{"compound": "BaMgZn₂Ga₂(112̄0)", "space_group": "P3̄m1, trigonal", "system": "8.8 Å film", "method": "HSE06", "near-Fermi-level density of states (DOS, window half-width ≈ 0.2 eV) [states/eV per atom]": 0.449}
{"compound": "SrIn2Bi", "system": "(100) film, about 10 Å thick (on the ordered crystal's own axes)", "method": "TM", "remark": "doubtful", "near-Fermi-level density of states (DOS, window half-width ≈ 0.2 eV) [states/eV per atom]": 0.504}
{"compound": "Ir₈Cu(1 0 0)", "space_group": "I4/mmm, tetragonal", "system": "12.1 Å film", "method": "r2SCAN", "near-Fermi-level density of states (DOS, window half-width ≈ 0.2 eV) [states/eV per atom]": 1.298}
{"compound": "MgSc₂Fe(1 1 0)", "space_group": "P4/mmm, tetragonal", "system": "6.6 Å film", "method": "HSE06", "near-Fermi-level density of states (DOS, window half-width ≈ 0.2 eV) [states/eV per atom]": 0.717}
{"compound": "Ni₃Ge", "space_group": "Pmmn, orthorhombic", "method": "TASK", "near-Fermi-level density of states (DOS, window half-width ≈ 0.2 eV) [states/eV per atom]": 0.566}
{"compound": "Ta₄Mo(0001)", "space_group": "R3̄m, rhombohedral", "system": "14.1 Å film", "method": "r2SCAN", "near-Fermi-level density of states (DOS, window half-width ≈ 0.2 eV) [states/eV per atom]": 1.188}
{"compound": "Heusler ScPd₂Ga(1 1 0)", "system": "20.0 Å film", "method": "LDA", "near-Fermi-level density of states (DOS, window half-width ≈ 0.2 eV) [states/eV per atom]": 0.537}
{"compound": "Sc₂InS(112̄0)", "space_group": "R3̄m, rhombohedral", "system": "7.1 Å film", "method": "MVS", "near-Fermi-level density of states (DOS, window half-width ≈ 0.2 eV) [states/eV per atom]": 0.636}
{"compound": "Nb₅Ir₄Pd(1 1 0)", "space_group": "P4/mmm, tetragonal", "system": "8.0 Å film", "method": "LDA", "near-Fermi-level density of states (DOS, window half-width ≈ 0.2 eV) [states/eV per atom]": 0.924}
{"compound": "ZrCuAl", "space_group": "P6̄2m, hexagonal", "method": "r²SCAN+D3(BJ)-ATM", "near-Fermi-level density of states (DOS, window half-width ≈ 0.2 eV) [states/eV per atom]": 0.368}
{"compound": "NiAu2Zn", "system": "(110) film, about 8 Å thick", "method": "rev-vdW-DF2", "near-Fermi-level density of states (DOS, window half-width ≈ 0.2 eV) [states/eV per atom]": 0.482}
{"compound": "HfTiMoCo", "space_group": "F-43m", "method": "HSE06", "near-Fermi-level density of states (DOS, window half-width ≈ 0.2 eV) [states/eV per atom]": 0.433, "average vF [10⁵ m/s]": 5.810}
{"compound": "Pt₂Zn₄AlSi", "system": "film with its surfaces parallel to the (112̄0) planes, about 10 Å thick (on the ordered crystal's own axes), with Pd for the outermost Pt", "method": "HSE06", "remark": "doubtful", "near-Fermi-level density of states (DOS, window half-width ≈ 0.2 eV) [states/eV per atom]": 0.244}
{"compound": "CaMn₂Bi₂(0 1 0)", "space_group": "P2₁/m, monoclinic", "system": "8.1 Å film", "method": "PBEsol", "remark": "not the ground state", "near-Fermi-level density of states (DOS, window half-width ≈ 0.2 eV) [states/eV per atom]": 0.781, "spin polarization around the Fermi energy [%]": -17.91, "maximum site-projected spin moment [μB]": 3.753}
{"compound": "Cr3Fe3GeAs2", "space_group": "P-62m", "system": "(10-10) surface, 20.4 Å film", "method": "PBEsol", "near-Fermi-level density of states (DOS, window half-width ≈ 0.2 eV) [states/eV per atom]": 0.890, "spin polarization around the Fermi energy [%]": 23.92, "maximum site-projected spin moment [μB]": 2.737}
{"compound": "HfSnS₂(101̄0)", "space_group": "R3̄m, rhombohedral", "system": "10.0 Å film", "method": "HSE06", "remark": "doubtful", "near-Fermi-level density of states (DOS, window half-width ≈ 0.2 eV) [states/eV per atom]": 0.235}
{"compound": "FeSi2", "space_group": "P4/mmm", "system": "(101) surface, 11.9 Å film", "method": "HSE06", "near-Fermi-level density of states (DOS, window half-width ≈ 0.2 eV) [states/eV per atom]": 0.137}
{"compound": "Ta₃MoN₄(1 1 0)", "space_group": "P2/m, monoclinic", "system": "10.0 Å film", "method": "HISS", "near-Fermi-level density of states (DOS, window half-width ≈ 0.2 eV) [states/eV per atom]": 0.286}
{"compound": "LaPdGeP(1 0 0)", "space_group": "P4/nmm, tetragonal", "system": "10.4 Å film", "method": "HSE06", "near-Fermi-level density of states (DOS, window half-width ≈ 0.2 eV) [states/eV per atom]": 0.478}
{"compound": "Nb2CSSe", "space_group": "P3m1", "system": "sheet, 1 layer", "method": "HSE06+D3(BJ)", "near-Fermi-level density of states (DOS, window half-width ≈ 0.2 eV) [states/eV per atom]": 0.221}
{"compound": "Mg₅Zn₄(1 0 0)", "space_group": "I4/mmm, tetragonal", "system": "4.4 Å film", "method": "r2SCAN", "near-Fermi-level density of states (DOS, window half-width ≈ 0.2 eV) [states/eV per atom]": 0.474}
{"compound": "La₅AgIn₄(1 1 0)", "space_group": "P4/mmm, tetragonal", "system": "7.8 Å film", "method": "BEEF-vdW", "near-Fermi-level density of states (DOS, window half-width ≈ 0.2 eV) [states/eV per atom]": 1.446}
{"compound": "Sb₅Se₅S₂(1 0 0)", "space_group": "C2/m, monoclinic", "system": "19.7 Å film", "method": "r2SCAN", "near-Fermi-level density of states (DOS, window half-width ≈ 0.2 eV) [states/eV per atom]": 0.302}
{"compound": "AuSn₄(1 1 0)", "space_group": "I4₁/a, tetragonal", "system": "6.6 Å film", "method": "PBEsol", "near-Fermi-level density of states (DOS, window half-width ≈ 0.2 eV) [states/eV per atom]": 0.434}